Computed values

- MnPSe3 (manganese selenophosphate) [R-3], sheet, thickness 1 layer: r2SCAN+rVV10 (remark: not the ground state) E_vac − E_CBM 4.98 eV
- pyrite-type gold diantimonide: DFT (r2SCAN) lattice constant a 6.736 Å; vs experiment: a = 6.658 Å (C2)
- NaCl-type rubidium bromide, sulfur at the bromine position, 25% S substitution: DFT (r2SCAN) lattice constant a 6.881 Å, avg. dopant–NN distance (6 neighbors) 3.441 Å, per-atom volume change ΔV/V0 -1.970 %
- TiAl (titanium monoaluminide), (110) film, slab thickness ca. 8 Å, Miller indices {100} in the underlying cubic lattice, Ga substitution at the outermost Al positions: DFT (r2SCAN) magnetic moment 0.40 μB per atom
- TiS2 (titanium(IV) sulfide) [P6_3/mmc], sheet, 2L: PBE+D3(BJ) nearest-neighbor distance averaged over all atoms 2.432 Å, distance between the outermost atomic planes 8.974 Å, average layer spacing d_avg 5.949 Å
- Hf3S5Te, antimony at the tellurium position in a sheet, 1 out of 4: DFT (PBE) lattice constant a 6.373 Å, distance between the outermost atomic planes 3.442 Å, avg. dopant–NN distance (3 neighbors) 2.962 Å, change in the in-plane area per atom -0.878 %
- MgCuPI [Pmm2]: LAK (remark: doubtful: it includes the strain energy of another functional's geometry) formation energy from the elements -0.41 eV per atom
- ordered Sn0.5Ge0.25Si0.25 [Cm]: r2SCAN+rVV10 (remark: doubtful: it includes the strain energy of another functional's geometry) formation energy from the elements 0.28 eV per atom
- PtNi3Al4 intermetallic [Cmmm]: PET-OMat-S (machine-learned potential) (remark: without LO-TO splitting) top zone-centre optical mode 369 cm^-1
- ordered In0.75Ga0.25Te [I-42m], (100) slab, 8.2 Å thick: DFT (LDA) nearest-neighbor distance averaged over all atoms 2.814 Å, z_max − z_min of the slab's atomic positions 7.021 Å, shortest nearest-neighbor distance 2.605 Å
- ZnCd2WN4 [Pc]: PET-OMat-S (machine-learned potential) isotropic aggregate VS 2.380 km/s, θD from elastic constants 325.0 K
- L10 NiFe [P4/mmm], (110) surface, 5.2 Å film: MACE-MPA-0 (machine-learned potential) E_surf 2.39 J m⁻²
- beta-thorium(IV) chloride, neutral chlorine vacancy, 30-atom simulation cell: DFT (r2SCAN) calculated largest energy gap near the Fermi level 3.864 eV, calculated energy of the lowest unoccupied state relative to the highest occupied state 0.308 eV
- ordered In0.5Ga0.5Te [R-3m], (11-20) slab, 6.3 Å thick: DFT (PBE) work function 4.30 eV
- fluorite-type platinum dialuminide, (111) slab, 3.4 Å thick: revPBE E_surf 1.10 J m⁻²
- cobalt nickel silicide Co3NiSi8 [Pmmm], arsenic at the silicon position (next to 4 Co), 1 out of 16: DFT (r2SCAN) N(E) within ~0.4 eV of EF 0.223 states/eV per atom